When gaseous WH4 (name: tungsten tetrahydride) is calculated with CCSD(T)//ωB97X-D3(BJ) (remark: not checked against measurements), the ionisation energy (vertical) is 8.89 eV, the ionization energy (adiabatic) is 8.90 eV, the vertical electron affinity EA_v is 0.59 eV, the EA (adiabatic) is 1.02 eV and the VDE of the anion is 1.41 eV.

When interstitial Mo in c-elemental silicon (charge +1, spin 1/2, about C3v symmetry, nucleus: Si with 4 Si at 2.35 to 2.36 Å, 4.5 Å from the atom with the most spin, mean of 6 alike) is calculated with HSE06 hybrid DFT (remark: sensitive to the k-mesh; the isotropic part lacks core polarization), the ²⁹Si isotropic hf coupling (A$_{xx}$ + A$_{yy}$ + A$_{zz}$)/3 is 4.65 MHz and the anisotropic HF interaction constant b for ²⁹Si (defined by A∥ = a + 2b) is 0.32 MHz.

When hydroxylated β-Ga$_{2}$O$_{3}$(010) (initially 5.8 terminal and 5.8 bridging OH/nm²) with 0.7 OH/nm² replaced by F (surface area of 1.37 nm² per cell) is calculated with r2SCAN+rVV10 (remark: from a provisional projection), the mean ICOHP in the starting surface of the gallium–oxygen back bonds that remain intact, surface Ga subsequently bonded to 1 added F is -4.88 eV and the mean ICOHP per intact Ga–O back bond in the modified surface, surface Ga carrying 1 added F is -4.86 eV.

When an O atom (neighbours Ga at 1.87 Å (which has 4 O), In at 2.04 Å (5 O), In at 2.11 Å (4 O); 2.51 Å from the defect) at an O vacancy holding one H (charge -1; as H on metal; the missing O was bonded to 1 Ga and 2 Zn; nearest metals Zn at 1.3 Å, Zn at 1.6 Å, Ga at 1.7 Å, In at 3.1 Å and Zn at 3.5 Å) in InGaZnO$_{4}$ (amorphous, low density, 5.24 g/cm³) is calculated with HSE06 on r2SCAN geometries (remark: such values missed their lab check; a learned potential made the glass; metals trap two of the electrons, and in HSE06 such forms are almost never as stable as charge +1), the C_Q(¹⁷O) is 4.68 MHz and the EFG tensor asymmetry is 0.78.

When gaseous Nb(OEt)3 (name: triethoxoniobium) is calculated with ωB97M-V//ωB97X-D3(BJ) (remark: not checked against measurements; the ion is at best metastable), the EA (adiabatic) is 0.00 eV and the VDE of the anion is 0.42 eV.

We ran r2SCAN+rVV10 on w-MgTe with a 180° domain wall on (31$\bar{4}$0) (IDB* with kinks 3.5 u.c. apart, migration step = shift of the existing kinks, -3% biaxial strain ⊥ c) and found that its l$_{av}$(Mg), domain interior is 2.759 Å, its average magnesium bond length at the domain wall is 2.753 Å and its mean Mg bond length at the transition state for domain-wall motion is 2.749 Å.

We ran HSE06 (partly with r2SCAN force constants) + T-matrix and Boltzmann transport on Pt substituting for Si in 4H-carborundum (4H phase, 1×10²⁰ cm⁻³ defects on Si h sites, charge state +2, without free-carrier scattering) (remark: the same calculation in r2SCAN missed its lab check on dopants that give free carriers; from a small supercell, whose images affect the defect strongly) and found that its mean inverse phonon lifetime at 2 THz from the defect mass difference alone is 4.2 ns⁻¹, its mean inverse phonon lifetime at 3 THz from the defect mass difference alone is 54 ns⁻¹, its mean inverse phonon lifetime at 4 THz from the defect mass difference alone is 750 ns⁻¹, its mean inverse phonon lifetime at 6 THz from the defect mass difference alone is 140 ns⁻¹, its mean inverse phonon lifetime at 8 THz from the defect mass difference alone is 63 ns⁻¹ and its mean inverse phonon lifetime at 12 THz from the defect mass difference alone is 69 ns⁻¹.

When Mo(NH2)(PF3)2 adsorbed on Mo/N-terminated β-Mo2N(001) is calculated with rev-vdW-DF2 (remark: some starts fell apart, so it may be short-lived), the shortest Mo-N distance (adsorbate Mo, surface N) is 2.17 Å, the shortest Mo-Mo bond length at the adsorbate/surface interface is 2.36 Å, the shortest F-Mo distance (adsorbate F, surface Mo) is 2.34 Å, the shortest N-Mo distance (adsorbate N, surface Mo) is 2.17 Å, the maximum Mo–P bond distance in the adsorbate is 2.32 Å and the maximum F–P bond distance in the adsorbate is 1.69 Å.